Computed values

Within PBE, the (001) face of Mn₂Ru₃ intermetallic (Immm, no. 71) (13.3 Å thick film) (remark: not the ground state) is found to have a mean distance to the nearest neighbour of 2.568 Å, a distance between the film's outermost nuclei of 11.69 Å and a shortest distance between two atoms of 2.526 Å.

An isolated sheet of Sn₃S₂O₄ was studied in PBEsol, where its mean distance to the nearest neighbour equals 2.197 Å, its height between the outermost atoms equals 3.212 Å, its lattice constant a equals 5.754 Å, its lattice constant b equals 9.926 Å and its mean distance from O to its 3 nearest neighbours equals 2.108 Å.

the (0001) hcp copper surface (P6₃/mmc, no. 194) (8.3 Å thick film) was studied in PBEsol (remark: doubtful), where its mean distance to the nearest neighbour equals 2.509 Å.

Within rVV10, a sheet of ScBiSb2Te6 (Cm) (3 layers) is found to have a mean distance to the nearest neighbour of 3.003 Å, a height between the outermost atoms of 28.19 Å and a mean spacing of the layers of 10.37 Å.

Within r2SCAN, the (11-20) ordered CdS₀.₈Se₀.₂ surface (R3m, no. 160) (4.2 Å thick film) is found to have a mean distance to the nearest neighbour of 2.473 Å, a distance between the film's outermost nuclei of 2.788 Å and a shortest distance between two atoms of 2.459 Å.

Within PBE, the (010) LiSbSe₂ surface (P2₁/m, no. 11) (14.4 Å thick film) is found to have a mean distance to the nearest neighbour of 2.630 Å, a distance between the film's outermost nuclei of 11.45 Å and a shortest distance between two atoms of 2.529 Å.

The (010) surface of LiInSe2 (Pna21) (8.4 Å film) was studied in r2SCAN, where its mean distance to the nearest neighbour equals 2.520 Å, its distance between the film's outermost nuclei equals 6.935 Å and its shortest distance between two atoms equals 2.445 Å.

The (110) surface of PtAgCuZn (Pmm2) (6.7 Å film) was studied in r2SCAN, where its mean distance to the nearest neighbour equals 2.609 Å, its distance between the film's outermost nuclei equals 4.838 Å and its shortest distance between two atoms equals 2.562 Å.

Within PBEsol, the (001) surface of MoAl12 (Im-3) (11.3 Å film) is found to have a mean distance to the nearest neighbour of 2.687 Å, a distance between the film's outermost nuclei of 10.02 Å and a shortest distance between two atoms of 2.624 Å.

Within rev-vdW-DF2, an isolated sheet of 3R-niobium(IV) sulfide (number of layers: 3) is found to have a mean distance to the nearest neighbour of 2.477 Å, a height between the outermost atoms of 15.24 Å and a mean spacing of the layers of 6.050 Å.

The (0001) face of Ni₃Sn intermetallic (P6₃/mmc, no. 194) (6.3 Å thick film) was studied in PBEsol, where its mean distance to the nearest neighbour equals 2.524 Å, its distance between the film's outermost nuclei equals 4.504 Å and its shortest distance between two atoms equals 2.499 Å.

Within PBEsol, the (11-20) face of TiMoN₂ (titanium molybdenum nitride) (P-6m2, no. 187) (5.7 Å thick film) is found to have a mean distance to the nearest neighbour of 2.033 Å, a distance between the film's outermost nuclei of 4.163 Å and a shortest distance between two atoms of 1.973 Å.

The (11-20) face of NiFe intermetallic (R-3m, no. 166) (8.7 Å thick film) was studied in PBEsol, where its mean distance to the nearest neighbour equals 2.404 Å, its distance between the film's outermost nuclei equals 7.351 Å and its shortest distance between two atoms equals 2.369 Å.

Within PBEsol, the (100) Si₃CGe₂ surface (Imm2, no. 44) (5.4 Å thick film) is found to have a mean distance to the nearest neighbour of 2.058 Å, a distance between the film's outermost nuclei of 4.556 Å and a shortest distance between two atoms of 1.803 Å.

The (10-10) surface of Hf2TiC3 (P-3m1) (11.1 Å film) was studied in r2SCAN, where its mean distance to the nearest neighbour equals 2.144 Å, its distance between the film's outermost nuclei equals 9.879 Å and its shortest distance between two atoms equals 2.029 Å.

Within PBEsol, the (001) surface of AgP2 (P21/c) (14.2 Å film) is found to have a mean distance to the nearest neighbour of 2.261 Å, a distance between the film's outermost nuclei of 13.09 Å and a shortest distance between two atoms of 2.107 Å.

The (010) surface of Ru3Rh (Pmmn) (8.6 Å film) was studied in PBE, where its mean distance to the nearest neighbour equals 2.605 Å, its distance between the film's outermost nuclei equals 6.453 Å and its shortest distance between two atoms equals 2.593 Å.

A sheet of BiSbTe3 (P2/m) (2 layers) was studied in PBE+D3(BJ), where its mean distance to the nearest neighbour equals 3.044 Å, its height between the outermost atoms equals 17.59 Å and its mean spacing of the layers equals 10.08 Å.

the (11-20) Si₂CGe surface (P3m1, no. 156) (5.2 Å thick film) was studied in PBEsol, where its mean distance to the nearest neighbour equals 2.046 Å, its distance between the film's outermost nuclei equals 4.641 Å and its shortest distance between two atoms equals 1.756 Å.

the (110) calcium boride surface (Pm-3m, no. 221) (11.7 Å thick film) was studied in r2SCAN, where its mean distance to the nearest neighbour equals 1.853 Å, its distance between the film's outermost nuclei equals 10.50 Å and its shortest distance between two atoms equals 1.635 Å.

Within PBE, the (10-11) rhombohedral elemental bismuth surface (11.3 Å thick film) is found to have a mean distance to the nearest neighbour of 3.121 Å, a distance between the film's outermost nuclei of 9.445 Å and a shortest distance between two atoms of 3.117 Å.

A (10-10) surface slab of gallium monoarsenide (roughly 10 Å in thickness, outermost As sites occupied by P) was studied in PBEsol, where its mean distance to the nearest neighbour equals 2.376 Å, its height between the outermost atoms equals 8.207 Å and its distance from a replaced site to the nearest atom of the rest of the film equals 2.263 Å.

A (010) surface slab of ordered Sc₀.₅In₀.₅N (roughly 9 Å in thickness, outermost Sc sites occupied by Al) was studied in PBEsol, where its mean distance to the nearest neighbour equals 2.163 Å, its height between the outermost atoms equals 6.847 Å and its distance from a replaced site to the nearest atom of the rest of the film equals 1.993 Å.

Within PBEsol, the (11-20) ordered Cd₀.₂Zn₀.₈S surface (R3m, no. 160) (3.8 Å thick film) is found to have a mean distance to the nearest neighbour of 2.260 Å, a distance between the film's outermost nuclei of 2.586 Å and a shortest distance between two atoms of 2.236 Å.

the (010) AlB₂N₃ surface (Cm, no. 8) (6.6 Å thick film) was studied in PBE, where its mean distance to the nearest neighbour equals 1.536 Å, its distance between the film's outermost nuclei equals 5.469 Å and its shortest distance between two atoms equals 1.450 Å.

Within PBE, the (11-20) surface of LuScPt2Bi2 (R3m) (9.3 Å film) is found to have a mean distance to the nearest neighbour of 2.759 Å, a distance between the film's outermost nuclei of 7.595 Å and a shortest distance between two atoms of 2.591 Å.

The (110) surface of Mn2ZnAl (P4/mmm) (7.7 Å film) was studied in PBEsol, where its mean distance to the nearest neighbour equals 2.554 Å, its distance between the film's outermost nuclei equals 5.894 Å and its shortest distance between two atoms equals 2.528 Å.

The (110) surface of AgSe (F-43m) (6.3 Å film) was studied in PBE, where its mean distance to the nearest neighbour equals 2.531 Å, its distance between the film's outermost nuclei equals 4.577 Å and its shortest distance between two atoms equals 2.512 Å.

Within PBEsol, the (100) copper antimony disulphide surface (Pmn2₁, no. 31) (7.7 Å thick film) is found to have a mean distance to the nearest neighbour of 2.368 Å, a distance between the film's outermost nuclei of 6.432 Å and a shortest distance between two atoms of 2.197 Å.

The (110) face of SrHf₅ intermetallic (P2/m, no. 10) (8.3 Å thick film) was studied in r2SCAN, where its mean distance to the nearest neighbour equals 2.966 Å, its distance between the film's outermost nuclei equals 7.702 Å and its shortest distance between two atoms equals 2.881 Å.

the (11-20) KCaCO₃F surface (P-6m2, no. 187) (12.9 Å thick film) was studied in PBE, where its mean distance to the nearest neighbour equals 1.786 Å, its distance between the film's outermost nuclei equals 12.41 Å and its shortest distance between two atoms equals 1.274 Å.

The (010) surface of CoNiB (Ima2) (7.4 Å film) was studied in PBEsol, where its mean distance to the nearest neighbour equals 1.993 Å, its distance between the film's outermost nuclei equals 6.397 Å and its shortest distance between two atoms equals 1.914 Å.